At the HISS level, Pb substituting for Mg (12-fold site) in Mg2Ge (P4/nmm) (1 in 16) shows a density of states within about 0.4 eV of the Fermi energy of 0.191 states/eV per atom.
At the rSCAN level, TaW2S5Se (Cm) shows a density of states within about 0.4 eV of the Fermi energy of 0.353 states/eV per atom.
According to DFT-r2SCAN, a neutral titanium-on-hafnium antisite defect in HfTi5N6 (P4/mmm) (calculated in a cell of 48 atoms) has a density of states within about 0.4 eV of the Fermi energy of 0.417 states/eV per atom.
According to r²SCAN+D3(BJ)+SOC, an iodine substitutional on tellurium (site 1 of 2) in Sc4SbTe3 (C2/m) (substituted fraction x = 1/18) has a density of states within about 0.4 eV of the Fermi energy of 0.695 states/eV per atom.
At the DFT-PBEsol level, tin carbide (P2/m) (remark: doubtful: it relaxed to a cell whose proportions differ from the given one's by over 8%) shows a density of states within about 0.4 eV of the Fermi energy of 0.077 states/eV per atom.
According to MS-B86bl, a neutral vacant germanium site in La2Fe2GeSi (P4mm) (calculated in a cell of 24 atoms) has a density of states within about 0.4 eV of the Fermi energy of 0.910 states/eV per atom.
At the LDA (VWN) level, V3Pd5 (Cmmm) shows a density of states within about 0.4 eV of the Fermi energy of 1.131 states/eV per atom.
According to DFT-r2SCAN, a zinc substitutional on silicon in trimanganese silicide (Fm-3m) (substituted fraction x = 1/8) (remark: doubtful: the cells may be in different spin or electronic states, so their differences needn't come from the stated change) has a density of states within about 0.4 eV of the Fermi energy of 0.544 states/eV per atom, a degree of spin polarisation around EF of 93.93 %, a total magnetic moment per cell of 6 μ_B and a largest atomic spin magnetic moment of 3.319 μ_B.
At the r²SCAN+D3(BJ) level, a neutral vacant antimony site in LaCu2Sb2S2O4 (I4/mmm) (calculated in a cell of 44 atoms) shows a density of states within about 0.4 eV of the Fermi energy of 0.386 states/eV per atom.
According to HSEsol, Co3Ni8 (C2/m) has a density of states within about 0.4 eV of the Fermi energy of 0.368 states/eV per atom, a degree of spin polarisation around EF of -45.40 % and a largest atomic spin magnetic moment of 2.139 μ_B.
According to DFT-HSE06, a titanium substitutional on tantalum in Ta2IrGa3 (P63/mmc) (substituted fraction x = 1/12) has a density of states within about 0.4 eV of the Fermi energy of 0.411 states/eV per atom.
According to DFT-r2SCAN, RuCu3S4 (I-42m) has a density of states within about 0.4 eV of the Fermi energy of 0.435 states/eV per atom.